Calculated properties

Crystal, Space group, System, Functional, Remark, Result
tetragonal Co6TiMgC2, P4/mmm, "under uniaxial strain of +2% in the [100] direction, other dimensions fixed", DFT (PBEsol), -, mean nearest-neighbour distance 2.012 angstrom; shortest Ti–X distance (X in the first shell) 2.548 angstrom; longest Ti bond length in the first coordination shell 2.650 angstrom
monoclinic MoWTe4, P2_1/m, shear strain of +2.25% between the [100] and [010] directions, PBE+D3(BJ), -, mean nearest-neighbour distance 2.734 angstrom; shortest Mo–X distance (X in the first shell) 2.701 angstrom; longest Mo bond length in the first coordination shell 2.912 angstrom
CsHSO4, P21/c, "-1.5% biaxial strain in the (100) plane, other dimensions held", DFT (PBE), -, mean nearest-neighbour distance 1.579 angstrom; shortest O–X distance (X in the first shell) 1.033 angstrom; longest O bond length in the first coordination shell 1.534 angstrom
cubic BST50 (BaSrTi2O6), Fm-3m, "(111) plane strained biaxially by +3%, remaining dimensions unchanged", DFT (PBE), -, mean nearest-neighbour distance 2.198 angstrom; shortest Ba–X distance (X in the first shell) 2.849 angstrom; longest Ba bond length in the first coordination shell 2.905 angstrom
monoclinic MoWSi4, C2/m, shear strain of +4.5% between the [001] and [010] directions, DFT-LDA, -, mean nearest-neighbour distance 2.545 angstrom; shortest Mo–X distance (X in the first shell) 2.544 angstrom; longest Mo bond length in the first coordination shell 2.635 angstrom
trigonal Bi2Pt3, P-3m1, -, DFT (PBE), doubtful, mean nearest-neighbour distance 2.776 angstrom; a 4.515 angstrom
trigonal Bi2VCr, P-3m1, "(0001) plane strained biaxially by +1.6%, remaining dimensions unchanged", DFT (PBEsol), -, mean nearest-neighbour distance 2.821 angstrom; shortest Bi–X distance (X in the first shell) 2.816 angstrom; longest Bi bond length in the first coordination shell 2.838 angstrom
trigonal Al3InP2As2, P3m1, in the GaAl3P2As2 lattice, DFT (PBEsol), -, mean nearest-neighbour distance 2.390 angstrom; mean In-site bond distance (CN = 4) 2.506 angstrom
orthorhombic Al7Co3Ti6, Pmm2, shear strain of +1.2% between the [100] and [010] directions, DFT (PBE), -, mean nearest-neighbour distance 2.651 angstrom; shortest Co–X distance (X in the first shell) 2.538 angstrom; longest Co bond length in the first coordination shell 2.806 angstrom
TaN, P63/mmc, on the lattice of MoN, DFT (PBE), -, mean nearest-neighbour distance 2.176 angstrom; mean Ta-site bond distance (CN = 6) 2.176 angstrom
GeSSe, -, 2D sheet, DFT (PBEsol), -, mean nearest-neighbour distance 2.465 angstrom; height difference Δz between the highest and lowest atoms 2.892 angstrom; a 3.486 angstrom; mean Ge-site bond distance (CN = 6) 2.479 angstrom
scotlandite (lead sulfite), -, "under uniaxial strain of +2% in the [001] direction, other dimensions fixed", DFT (PBEsol), -, mean nearest-neighbour distance 1.749 angstrom; shortest S–X distance (X in the first shell) 1.538 angstrom; longest S bond length in the first coordination shell 1.546 angstrom
KLaHfTiO6, Pmm2, "+2.4% biaxial strain in the (100) plane, other dimensions held", DFT (PBEsol), -, mean nearest-neighbour distance 2.105 angstrom; shortest O–X distance (X in the first shell) 1.817 angstrom; longest O bond length in the first coordination shell 2.190 angstrom
VWSe2Te2, P3m1, on the lattice of NbWSe2Te2, PBE+D3(BJ), -, mean nearest-neighbour distance 2.587 angstrom; mean V-site bond distance (CN = 6) 2.596 angstrom
BiSbNb2Cl16, C2, "+3% uniaxial strain along [010], other dimensions held", PBE+D3(BJ), -, mean nearest-neighbour distance 2.386 angstrom; shortest Sb–X distance (X in the first shell) 2.377 angstrom; longest Sb bond length in the first coordination shell 2.377 angstrom
In, R-3m, -, r2SCAN meta-GGA, doubtful, mean nearest-neighbour distance 3.170 angstrom